First-principles data

According to r2SCAN on HSE06 geometries, a manganese interstitial (Mn<sub>i</sub>) in diamond cubic elemental silicon (space group Fd-3m) (charge +2, spin 5/2, about Td symmetry, nucleus: Si with 4 Si at 2.35 to 2.36 Å, 5.96 Å from the atom with the most spin, mean of 12 alike) (remark: the isotropic part lacks core polarization) has an isotropic hyperfine constant a(²⁹Si) of -0.60 MHz and an A<sub>dip</sub>(²⁹Si) (A∥ = A<sub>iso</sub> + 2A_dip) of -0.24 MHz.